Calculated properties

## K2NiWO2(PO4)2 (P41212)
r2SCAN+U shifted to the HSE06 gap results
direct absorption onset at α = 1 μm⁻¹: 4.42 eV
theoretical absorption edge offset above Eg: 0.06 eV
direct absorption onset at α = 10 μm⁻¹: 4.82 eV
absorption coefficient at 589 nm from direct transitions: 0.00 per μm
maximum theoretical PV efficiency for a 0.5-micrometer-thick absorber (direct absorption only): 0.0 %